At the r2SCAN level, Fe2PtGa (P4/mmm) shows an electron occupation of the 3d subshell per iron atom of 6.7, a barycentre of the filled part of the Fe 3d band referenced to the Fermi energy of -3.06 eV, an electron occupation of the 5d subshell per platinum atom of 9.0, a barycentre of the filled part of the Pt 5d band referenced to the Fermi energy of -4.27 eV, an electron occupation of the 4s subshell per gallium atom of 1.3 and a barycentre of the filled part of the Ga 4s band referenced to the Fermi energy of -7.62 eV.
According to r²SCAN+U, PbZnCoF6 (P-31c) has a Vzz(Pb) of -5.54 ×10²¹ V/m², an asymmetry parameter of the electric field gradient at Pb of 0.00, a Vzz(Zn) of 1.14 ×10²¹ V/m², an asymmetry parameter of the electric field gradient at Zn of 0.00, a modulus of the zinc nuclear quadrupole coupling e²Qq/h of 3.35 MHz and a highest Zn NQR frequency of 1.01 MHz.
According to r2SCAN, C15 YbNi2 has a C11 of 175 GPa, a C12 of 91.4 GPa and a C44 of 63.3 GPa.
According to r²SCAN shifted to the HSE06 gap, Mg2ZnS3 (Cc) has a long-wavelength refractive index of 2.07, an electronic contribution to the dielectric constant of 4.28, a refractive index at 589 nm of 2.13, an optical birefringence (λ → ∞) of 0.005, a double refraction for 589 nm light of 0.006 and an Abbe number Vd of 23.
According to r2SCAN, SrCuScSe3 (P21/m) has an electron DOS mass mde of 1.2 m0, a CB effective density of states at 300 K of 3.2e+19 cm⁻³, a CB1–CB2 separation of 0.38 eV, a hole effective mass of 0.98 m0, an effective hole mass for density of states calculations of 2.0 m0 and a valence band effective density of states Nv at 300 K of 6.8e+19 cm⁻³.
At the r2SCAN level, RhPt6Ga (Fmmm) shows an elastic shear modulus of 64.4 GPa, an elastic modulus of 178 GPa, a Poisson's ratio of 0.38, a crystallographic density Dx of 18.6 g/cm3, a hydrostatic bulk modulus of 252 GPa and a universal elastic anisotropy index of 0.81.
At the r²SCAN+rVV10 level, AsOBr (C2) shows an elastic shear modulus of 8.2 GPa, an elastic modulus of 20.7 GPa, a Poisson's ratio of 0.26, a crystallographic density Dx of 4.02 g/cm3, a hydrostatic bulk modulus of 13.0 GPa and a universal elastic anisotropy index of 4.1.
According to r²SCAN+U, CsBe2UF8 (R32) has a Js of 0.17 T.
At the r2SCAN level, LaRhAgGa2 (P4/nmm) shows a Vzz(Ag) of -0.94 ×10²¹ V/m² and an asymmetry parameter of the electric field gradient at Ag of 0.00.
According to r2SCAN, HfTiMoAu (P4mm) (remark: metallic, and in good metals electrons carry most of the heat) has a B/G ratio of 3.49, a longitudinal sound velocity of 4.29 km s⁻¹, a sound velocity vT (shear mode) of 1.95 km s⁻¹, an average sound velocity of 2.20 km s⁻¹, a Debye temperature (ΘD) of 252 K and a minimum lattice contribution to the thermal conductivity of 0.68 W/(m·K).
At the r2SCAN level, Mg13Ag3 (P-6m2) shows a reflectivity at 450 nm of 87 %, a reflectivity at 550 nm of 86 %, a reflectivity at 633 nm of 83 % and a reflectivity at 650 nm of 83 %.
At the r2SCAN level, Ca2AlRhO6 (P21/c) shows an elastic shear modulus of 92.4 GPa, an elastic modulus of 238 GPa, a Poisson's ratio of 0.29, a crystallographic density Dx of 4.77 g/cm3, a hydrostatic bulk modulus of 188 GPa and a universal elastic anisotropy index of 0.09.
According to r²SCAN+U, EuCoTeO6 (P-31c) has an energy above the ground-state hull of 0.0 meV per atom, a crystallographic density Dx of 6.53 g/cm3 and a heat of formation with spin-orbit effects included of -1.874 eV per atom.
At the r²SCAN+rVV10 level, C11H17NO3 (P1) shows an electron DOS mass mde of 8.6 m0, a CB effective density of states at 300 K of 6.3e+20 cm⁻³, a CB1–CB2 separation of 1.12 eV, a hole effective mass of 7.1 m0, an effective hole mass for density of states calculations of 7.9 m0 and a valence band effective density of states Nv at 300 K of 5.6e+20 cm⁻³.
According to r²SCAN+U, Cs2MnSiO4 (Cmc21) has a distance between the nearest silicon and oxygen atoms of 1.63 Å, a distance between the nearest manganese and oxygen atoms of 2.00 Å and a distance between the nearest cesium and oxygen atoms of 2.97 Å.
At the r²SCAN+rVV10 level, CsRbNbCl6 (P-31c) shows a hole effective mass in the ab plane of 9.3 m0 and a mh* along c of 5.4 m0.
At the r²SCAN+U level, TlMgNpBr6 (P-31c) shows a distance between the nearest magnesium and bromine atoms of 2.70 Å, a distance between the nearest neptunium and bromine atoms of 2.91 Å and a distance between the nearest thallium and bromine atoms of 3.33 Å.
At the r2SCAN level, La2Ni2In3 (C2/m) shows a plasma frequency of 3.40 eV, an rms Fermi velocity ⟨v_F²⟩^(1/2) of 3.81 ×10⁵ m/s, a ρλ of 17.1 ×10⁻¹⁶ Ω m², a minimum plasma frequency of 3.14 eV, a maximum Drude plasma frequency of 3.78 eV and a resistivity scaling figure of merit ρλ for the best axis of 13.6 ×10⁻¹⁶ Ω m².
At the r2SCAN level, CaNb2O6 (Pbam) shows a me* along c of 0.41 m0, an electron effective mass along the a axis of 1.7 m0 and an electron effective mass me* along the b direction of 1.8 m0.
According to r2SCAN, LaPdZn4 (Pmma) has an electron occupation of the 5d subshell per lanthanum atom of 2.8, a barycentre of the filled part of the La 5d band referenced to the Fermi energy of -2.04 eV, an electron occupation of the 4f subshell per lanthanum atom of 0.2, a barycentre of the filled part of the La 4f band referenced to the Fermi energy of -1.57 eV, an electron occupation of the 4d subshell per palladium atom of 9.5 and a barycentre of the filled part of the Pd 4d band referenced to the Fermi energy of -3.71 eV.
According to r2SCAN, SrNi4C2 (Cmmm) has a ρλ product along the least favorable axis of 39.7 ×10⁻¹⁶ Ω m².
According to r2SCAN, CaMgAgSn2 (I-4m2) has an imaginary part of the dielectric constant due to interband transitions at 3 eV of 13 and an imaginary part of the dielectric constant due to interband transitions at 5 eV of 5.4.
According to r2SCAN, Y2Ti3O9 (Pnma) has a C11 of 309 GPa, a C12 of 102 GPa, a C13 of 130 GPa, a C22 of 341 GPa, a C23 of 126 GPa and a C33 of 288 GPa.
At the r2SCAN level, Ca2Ag2F7 (C2/m) shows a DOS at EF of 0.26 per eV per atom.
According to r2SCAN, Mg2Ir5InB2 (P4/mbm) has an electron occupation of the 2p subshell per boron atom of 2.6 and a barycentre of the filled part of the B 2p band referenced to the Fermi energy of -5.20 eV.
At the HSE06 level, RbBeAmF6 (P21/m) shows a calculated smallest direct band-gap energy Eg,dir of 3.82 eV.
At the r2SCAN level, Ni3Zn2Ga2 (R-3m) shows an imaginary part of the dielectric constant due to interband transitions at 3 eV of 9.0 and an imaginary part of the dielectric constant due to interband transitions at 5 eV of 8.6.
At the r2SCAN level, Y2Fe3Si5 (P4/mnc) shows a ΔEf of -0.56 eV per atom.
According to r²SCAN+rVV10, CaAc2InN (P4/mmm) has a ρλ product along the least favorable axis of 102 ×10⁻¹⁶ Ω m².
At the HSE06 level, NaLaTc2O8 (I-4) shows a size of the largest magnetic moment inside any technetium atomic sphere of 0.43 μ_B.
At the r2SCAN level, Chevrel-phase BaMo6S8 shows a ρλ product along the least favorable axis of 186 ×10⁻¹⁶ Ω m² and a current spin polarization of -35 %.
At the r2SCAN level, the 119Sn Mössbauer spectrum of Ba2Ag6ZnSn (R-3m) shows a Sn isomer shift relative to CaSnO3 or SnO2 of 1.76 mm/s, a ΔEQ(Sn) of -0.13 mm/s, a Vzz(Sn) of 1.62 ×10²¹ V/m² and an asymmetry parameter of the electric field gradient at Sn of 0.00.